Within r²SCAN, a Ga_Sb center in tetragonal ScPd6Sb (#123) (on 1 of 4 sublattice sites) is found to have a density of states within about 0.4 eV of the Fermi energy of 0.409 states/eV per atom.

Within PBEsol, tetragonal Sc8SnSb5 (#82) is found to have a density of states within about 0.4 eV of the Fermi energy of 0.916 states/eV per atom.

VCuAu (Ama2) was studied in OFR2, where its density of states within about 0.4 eV of the Fermi energy equals 0.834 states/eV per atom.

Within r²SCAN, a Br_C center in trigonal CV2 (#164) (on 1 of 9 sublattice sites) is found to have a density of states within about 0.4 eV of the Fermi energy of 0.646 states/eV per atom.